Computed values

TaNbS (space group P4/nmm) / DFT (r2SCAN) / Ta 5d orbital occupancy per atom: 4.0 / normalized first moment of the occupied Ta 5d projected density of states about EF: -2.23 eV / Nb 4d orbital occupancy per atom: 4.2 / normalized first moment of the occupied Nb 4d projected density of states about EF: -3.14 eV / S 3p orbital occupancy per atom: 4.4 / normalized first moment of the occupied S 3p projected density of states about EF: -5.48 eV
Li2Sc2Au2InAl (space group P-4m2) / DFT (r2SCAN) / calculated Eg^dir (with SOC): 0.51 eV